Computed values

Crystal	Space group	Method	Bulk modulus B [GPa]
AlCdInO4	R3m	MACE-MPA-0 (machine-learned potential)	144
MoSi<sub>5</sub>C<sub>6</sub>	P3m1	MACE-MPA-0 (machine-learned potential)	201
potassium gallium hydride KGaH<sub>2</sub>	Cmcm	SG4	20
intermetallic TiRuPdGa	I-4m2	DFT-PBEsol	208
hafnium tungsten carbide Hf<sub>2</sub>WC<sub>3</sub>	P-3m1	DFT-PBEsol	295
half-Heusler ScNiBi	-	DFT-PBEsol	101
Ba4SiGeO4Se4	Pm	MACE-MPA-0 (machine-learned potential)	35
ZrAl2Ga	I4/mmm	DFT-PBEsol	110
V4Cr	R-3m	MACE-MPA-0 (machine-learned potential)	219
Ta4CoSi	I422	DFT-PBEsol	233
tantalum nickel silicide TaNi<sub>2</sub>Si<sub>2</sub>	I4/mmm	PET-OMAD-S (machine-learned potential)	204
KRb2CuO2	I4/mmm	DFT-PBEsol	31
intermetallic Rh<sub>8</sub>PdPt	P4/m	MACE-MPA-0 (machine-learned potential)	261
intermetallic IrAu<sub>3</sub>	I4/mmm	DFT-PBEsol	215
intermetallic Hf<sub>3</sub>Co<sub>6</sub>Al<sub>2</sub>In	Immm	MACE-MPA-0 (machine-learned potential)	178
MgZn4Se2Te3	I-4m2	SevenNet-0 (machine-learned potential)	45
strontium aluminum sulfide SrAl<sub>2</sub>S<sub>4</sub>	I422	DFT-PBEsol	40
Cd<sub>6</sub>S<sub>4</sub>SeTe	P3m1	DFT-PBEsol	55
ZrTiNiSi3	Amm2	DFT-PBEsol	140
Sb3O4Br	P4/mmm	DFT-PBEsol	76
cobalt arsenide CoAs<sub>2</sub>	P2<sub>1</sub>/c	PET-OMAD-S (machine-learned potential)	135
SrZrP<sub>2</sub>O<sub>8</sub>	C2/m	DFT-PBEsol	63
strontium aluminum oxide Sr<sub>3</sub>AlO	Pm-3m	DFT (LDA)	48
HfMoCN	P-6	MACE-MPA-0 (machine-learned potential)	210